[DFT (PBEsol)] Ta₂AgLiO₆ (R3, no. 146), (0001) in-plane biaxial strain of -1.5%, no out-of-plane cell relaxation (remark: doubtful): m_h* (harmonic average over directions) = 1.749 m0
[DFT-LDA] CaCH2O3Cl (C2/m), -1% biaxial strain in the (001) plane (remark: doubtful): m_h* (harmonic average over directions) = 2.507 m0
[DFT-LDA] ordered W₀.₂₅Mo₀.₇₅S₀.₇₅Te₁.₂₅ (Pm, no. 6), 3 GPa: m_h* (harmonic average over directions) = 1.931 m0
[r2SCAN meta-GGA] MgSnCdO₃ (P4mm, no. 99), 4 GPa: m_h* (harmonic average over directions) = 0.639 m0